(101) surface of α-cristobalite SiO2 with 4.9 Q³ silanols/nm², gain peak (mostly the O-H stretch of hydrogen-bonded OH bonded to Si) in the infrared difference spectrum (after less before, reacting groups only, field normal to the surface, 20 cm-1 line width) of the step Hf-O-H* + HfCl4 → Hf-O-HfCl3* + HCl (earlier: HfCl4 binds at O-H and loses Cl as HCl, then H2O replaces the grafted group's Cl with OH, releasing HCl (three times)), 1.6 nm² cell | r2SCAN+rVV10 (remark: such values missed their lab check in r2SCAN+rVV10; the product may have lower forms) | harmonic normal-mode frequency: 3550 cm⁻¹